Calculated properties

GW (G0W0 from HSE06) gives SrGaSiH (space group P3m1, #156) (-1.2% biaxial strain in the (10-10) plane) a calculated smallest direct gap of 1.809 eV. PBEsol+DMFT predicts that HfV2C2 (space group Immm, #71) has a largest lasting magnetic moment of any d shell in the paramagnetic regime of 0.097 μ_B, a maximum short-time (τ = 0) d-shell moment of 1.747 μ_B and a quasiparticle mass enhancement of 1.161. AM05 gives Na2PtC6N6 (space group P-31m, #162) (remark: doubtful) a hole conductivity effective mass (directional harmonic mean) of 3.594 m₀. HSE06+D3(BJ) gives C4H6Se (space group C2/c, #15) a calculated smallest direct gap of 2.652 eV.